{"compound": "Sc₂MoO₆", "space_group": "P4₂/mnm", "method": "r²SCAN+U", "V/N [A^3/atom]": 11.7}
{"compound": "Ti2MnFe3", "space_group": "P63/mmc", "method": "r²SCAN", "shear modulus [GPa]": 84, "tensile modulus [GPa]": 205}
{"compound": "TaFePd₆ (100) surface", "space_group": "P4/mmm", "method": "r²SCAN", "surface energy σ [J m⁻²]": 1.92}
{"compound": "InTi₇Si₈O₂₈", "space_group": "C2", "method": "r²SCAN+U", "V/N [A^3/atom]": 11.2}
{"compound": "Sr6ZrO8", "space_group": "Fm-3m", "method": "DD-r²SCANH with spin-orbit coupling", "theoretical energy band gap [eV]": 6.65}
{"compound": "Bi₆TeO₁₂", "space_group": "R3̄", "method": "r²SCAN", "theoretical density [g/cc]": 8.79, "ΔE vs. competing phases [meV/atom]": 12, "cohesive energy of the solid [eV/atom]": 3.91}
{"compound": "BaNiGe", "space_group": "Pnma", "system": "point defect Iᵢ", "method": "r²SCAN", "binding energy of a single interstitial I atom [eV]": -0.63, "effective volume of one added iodine atom [Å³]": 47.1, "change in total magnetization of the cell upon insertion of one I atom [μ_B]": 0.00}
{"compound": "CaCo₃Si₂ (121) surface", "space_group": "Imma", "method": "r²SCAN", "surface energy σ [J m⁻²]": 1.96}
{"compound": "wurtzite LiBr", "space_group": "P6₃mc", "method": "HSE06+D3", "theoretical minimum vertical gap between the valence and conduction bands [eV]": 6.35, "theoretical SOC-corrected band gap [eV]": 6.19, "theoretical density [g/cc]": 3.09, "ΔE vs. competing phases [meV/atom]": 27, "measured": "LiBr (Fm-3m): band gap = 7.9 eV, density = 3.5 g/cm³ (293 K); LiBr (NaCl structure, Fm-3m): band gap = 7.6 eV"}
{"compound": "geikielite (MgTiO₃)", "system": "(0001) surface plane", "method": "GGA-PBEsol", "surface energy σ [J m⁻²]": 1.11}
{"compound": "Ca₂RuO₄", "space_group": "Pbca", "method": "HSE", "enthalpy of formation [eV/atom]": -2.23}
{"compound": "Sc₂O₃ (112̄0) surface", "space_group": "R3̄c", "method": "r²SCAN", "surface energy σ [J m⁻²]": 1.67}
{"compound": "Cu3O2F2", "space_group": "P21/c", "method": "r²SCAN", "theoretical density [g/cc]": 5.43, "ΔE vs. competing phases [meV/atom]": 44, "cohesive energy of the solid [eV/atom]": 3.92}
{"compound": "Ta₄NiAl (102) surface", "space_group": "P4/mcc", "system": "treated as non-magnetic", "method": "r²SCAN", "workfunction [eV]": 4.10}
{"compound": "Sr₁₆Ni₁₅IrO₄₈", "space_group": "Cm", "method": "r²SCANh", "theoretical energy band gap [eV]": 1.48}
{"compound": "BaCaFeN₂ (111̄) surface", "space_group": "C2/m", "method": "r²SCAN", "surface energy σ [J m⁻²]": 0.65}
{"compound": "BaSn₂S₅", "space_group": "Pccn", "method": "the study of doping limits (r²SCAN, against HSE06's band edges)", "p-type dopability limit above the valence band edge [eV]": 0.73}
{"compound": "CuHg₂GaSe₄", "space_group": "I4̄2m", "method": "r²SCAN", "V/N [A^3/atom]": 25.5}
{"compound": "MnP-type PdSi (013) surface", "method": "r²SCAN", "workfunction [eV]": 4.67}
{"compound": "ZnBe₃Se₄", "space_group": "P4̄3m", "system": "point defect P_Se", "method": "r²SCAN, against HSE06's band edges", "acceptor level position above E_v [eV]": 0.99, "min(E_T − E_V, E_C − E_T) for the deepest defect level [eV]": 0.99}
{"compound": "TmMnGe (101) surface", "space_group": "Pnma", "method": "r²SCAN", "surface energy σ [J m⁻²]": 1.37}
{"compound": "Sr2GeO4", "space_group": "P21/c", "method": "r²SCAN+U ΔSCF, scaled to measurement", "estimated position of the lowest-energy 4f–5d absorption of trivalent cerium [eV]": 3.53}
{"compound": "CrAl₇", "space_group": "Fm3̄m", "method": "r²SCAN", "current spin polarisation (positive for majority spin) [%]": -3, "lowest intraband plasma frequency over all polarization directions [eV]": 6.49, "maximum plasma frequency over all directions [eV]": 6.49, "electron mean free path–resistivity product λρ_0 [10⁻¹⁶ Ω m²]": 10.3, "ρλ figure of merit along the optimum axis [10⁻¹⁶ Ω m²]": 10.3, "resistivity times electron mean free path along the axis where the product is largest [10⁻¹⁶ Ω m²]": 10.3}
{"compound": "Rh₂Pd₃", "space_group": "R3̄m", "method": "linear response in LDA", "largest Stoner product": 0.67}